DFT results

When Ga5N2SbAs2 (P1) is calculated with PBEsol (remark: doubtful), the electronic density of states near the Fermi level (within about 0.4 eV) is 0.013 states/eV per atom.

When N-site Ge in trigonal InGaNAs (P3m1, #156) ((0001) biaxial strain ε∥ = +2.4% (ordered-cell indexing), 1 of 9 sublattice sites) is calculated with LAK, the electronic density of states near the Fermi level (within about 0.4 eV) is 0.218 states/eV per atom.

We ran PBE on tetragonal BaSc4Si3 (P4/mmm, #123) and found that its electronic density of states near the Fermi level (within about 0.4 eV) is 0.765 states/eV per atom.

We ran LDA on hexagonal Pt2Bi3 (P6_3/mmc, #194) and found that its electronic density of states near the Fermi level (within about 0.4 eV) is 0.486 states/eV per atom.

We ran PBEsol on a neutral Ir-on-Ni antisite in IrNiAs (P4/nmm) (24-atom cell) (remark: doubtful) and found that its electronic density of states near the Fermi level (within about 0.4 eV) is 0.332 states/eV per atom.

When Sb-site Se (next to 1 Al and 3 Ga) in trigonal Ga2AlPSb2 (P3m1, #156) (1 in every 8 substituted) is calculated with SCAN, the electronic density of states near the Fermi level (within about 0.4 eV) is 0.166 states/eV per atom.

When a neutral Nb vacancy in TaNbC2 (P-6m2) (32-atom cell) is calculated with PBEsol, the electronic density of states near the Fermi level (within about 0.4 eV) is 0.345 states/eV per atom.

When Sn substituting for Bi in BiRuO3 (R3c) (1 in 6) is calculated with PBEsol (remark: doubtful), the electronic density of states near the Fermi level (within about 0.4 eV) is 0.531 states/eV per atom.

We ran PBE on Zr-site Bi (3-fold site) in hexagonal ZrWN2 (P-6, #174) (x_Bi = 16.7%) and found that its electronic density of states near the Fermi level (within about 0.4 eV) is 0.205 states/eV per atom.

We ran PBE+D3(BJ) on Mo-site Ta in hexagonal NbMoS4 (P-6m2, #187) (1 in every 4 substituted) (remark: doubtful) and found that its electronic density of states near the Fermi level (within about 0.4 eV) is 0.479 states/eV per atom.

When trigonal Ni2In3 (P-3m1, #164) is calculated with r²SCAN, the electronic density of states near the Fermi level (within about 0.4 eV) is 0.334 states/eV per atom.

We ran SCAN on S substituting for N (next to 4 Hf and 2 Zr) in Hf3ZrN4 (Pm-3m) (1 in 16) and found that its electronic density of states near the Fermi level (within about 0.4 eV) is 0.298 states/eV per atom.